Calculated properties

[r2SCAN+rVV10] HfS2 (space group P-3m1, no. 164), 1T polytype, in tension along [2-1-10], other stresses relaxed (remark: past the first instability in r2SCAN+rVV10): gap between the layers (at 15% tensile strain) = 2.941 Å, gap between the layers (at 17.5% tensile strain) = 2.895 Å, gap between the layers (at 20% tensile strain) = 2.831 Å, gap between the layers (at 22.5% tensile strain) = 2.742 Å, gap between the layers (at 23.8% tensile strain) = 2.654 Å, gap between the layers (at 25% tensile strain) = 2.546 Å